Computed values

## gas-phase dissociative ionization e⁻ + MeCHO → HCO⁺ + CH3 + 2 e⁻, parent molecule: acetaldehyde
ωB97M-V//ωB97X-D3(BJ) results
0 K thermochemical threshold energy: 11.79 eV

## AlN(0001), with NH2 on three in four of the top Al atoms and NH3 on the rest, reaction N-H* + Mo(NtBu)2(NMe2)2 → N-Mo(NtBu)2(NMe2)* + HNMe2 (Mo(NtBu)2(NMe2)2 = bis(tert-butylimido)bis(dimethylamido)molybdenum), 1.00 nm² cell
HSE06-D3(BJ)//r²SCAN+rVV10 results
remark: not checked against measurements; the gaseous product is hardly bound there; the polar slab has an unscreened field
adsorbed-product state energy with respect to the isolated reactants: 0.24 eV

## As_2O≡Ga• centre near the interface of Al2O3 on cation-terminated In0.5Ga0.5As(001), 0.4 Å inside In0.5Ga0.5As from interface 1, the cation-terminated top In0.5Ga0.5As (001) surface capped by Al2O3
HISS results
remark: one site in one model; one charge is only metastable; the same calculation in HSE06 failed its lab check on Si and SiC
+1/0 trap level above the In0.5Ga0.5As valence band edge: 1.01 eV
0/-1 trap level above the In0.5Ga0.5As valence band edge: 1.18 eV

## solid Ni(C12H28NP2Te)2 (C12H28NP2Te has SMILES CC(C)P(N=P([Te-])(C(C)C)C(C)C)C(C)C), crystal of discrete molecules packed in P-1, 1 f.u. in the primitive cell
r²SCAN-D4//rev-vdW-DF2 results
remark: the same calculation in rev-vdW-DF2 missed its lab check on differences between like compounds; melting and decomposition are ignored; this method overstates metal-organics' vapor pressures, on average over tenfold
log10 of the vapor pressure in Pa at 25 °C: -9.6
log10 of the vapor pressure in Pa at 225 °C: 2.6
log10 of the vapor pressure in Pa at 275 °C: 4.2
log10 of the vapor pressure in Pa at 325 °C: 5.5
sublimation point at 1 Torr: 486 K

## gas-phase dissociation Zn(allyl)Cl → ZnCl + allyl
CCSD(T)//ωB97X-D3(BJ) results
remark: not checked against measurements
BDE at 0 K: 2.66 eV

## am-InGaZnO4, H atom (neighbours Zn at 1.66 Å (which has 4 O); nearest O at 1.96 and 2.36 Å) with the most spin in its sphere at interstitial H (charge 0; as H on metal; nearest metals Zn at 1.7 Å, Ga at 2.4 Å, In at 2.7 Å, Zn at 2.8 Å and Ga at 2.9 Å)
r2SCAN meta-GGA results
remark: a learned potential made the glass; the structure isn't a minimum in HSE06; this form is never the stable one in HSE06
¹H isotropic hyperfine coupling constant: 803 MHz
A_min(¹H) (hyperfine principal value of smallest magnitude): 801 MHz
¹H hyperfine interaction along the principal axis of second-strongest coupling: 802 MHz
principal ¹H hyperfine coupling constant of greatest magnitude: 805 MHz

## orthorhombic Tl5Sr3 in Cmcm, orthorhombic, r2SCAN-optimized geometry with lattice parameters b < a < c
HSE06 hybrid DFT results
ρ₀λ product along a (constant mean free path approximation): 32.8 ×10⁻¹⁶ Ω m²
resistivity–mean free path product for transport along b, constant-λ approximation: 32.7 ×10⁻¹⁶ Ω m²
ρ₀λ product along c (constant mean free path approximation): 25.8 ×10⁻¹⁶ Ω m²
ρ×λ figure of merit (constant mean free path, from the isotropic average of the conductivity tensor): 30.1 ×10⁻¹⁶ Ω m²

## H-covered Si(001)-2×1, strained by +3.0% in its plane, reaction GeH4(g) + H* → GeH3* + H2(g) (exchange with a surface group; the two bonds swap partners) at a surface Si atom, in-plane supercell area 2.51 nm²
RPBE//r²SCAN+rVV10 results
remark: not checked against measurements
adsorption energy before reaction, E(adsorbed) − E(separated): 0.17 eV
reaction energy from separated reactants to separated products: -0.07 eV
energy of the adsorbed products relative to the separated reactants, before desorption: -0.08 eV
E_des of the gaseous product: 0.01 eV

## gas-phase dissociation ClO2F⁻ (much stretched) → ClOF⁻ + O
ωB97M-V//ωB97X-D3(BJ) results
remark: not checked against measurements
E_diss at 0 K: 2.34 eV

## dissociation of adsorbed CHOH into adsorbed HCO and H on the Ni/Si-terminated NiSi(111) surface
RPBE//rev-vdW-DF2 results
activation energy (E_a) relative to the adsorbed reactant state: 0.48 eV

## aqueous half-reaction [SnCl4(H2O)2] + 2 e⁻ ⇌ [SnCl4]²⁻ + 2 H2O
ωB97M-V/SMD//B3LYP-D4 with no outer waters and a literature proton hydration energy results
remark: this method missed its lab check; the method's mean absolute error on like measurements is 0.49 V
standard electrode potential vs SHE: 0.27 V

## Ti–Cs pair (neutral atoms, isolated), lowest-energy state found, with respect to the isolated atoms
scalar-relativistic LDA results
remark: not checked against measurements
interaction energy at a separation of 1.3 Å: 54.06 eV
interaction energy at a separation of 1.4 Å: 37.03 eV
interaction energy at a separation of 1.5 Å: 25.08 eV
interaction energy at a separation of 1.6 Å: 16.71 eV
interaction energy at a separation of 1.8 Å: 6.980 eV
interaction energy at a separation of 2 Å: 2.443 eV